Simulation summary

According to HSE06, O_i in 4H-silicon carbide (lowest-energy structure taken separately for each charge) (remark: a charge isn't stable at this strain; not checked against measurements) has a change in formation energy at -2% biaxial strain in the (001) plane (charge +1, Fermi level at the valence band top) of 605 meV.

At the HSE06 level, N_O in rhombohedral LAO (R-3c) (lowest-energy structure taken separately for each charge) (remark: rough, as the host's stress is far from linear; the supercell may bias an open shell's anisotropy; it may have changed its form; not checked against measurements) shows a change in formation energy at -2% biaxial strain in the (001) plane (charge 0) of 77 meV.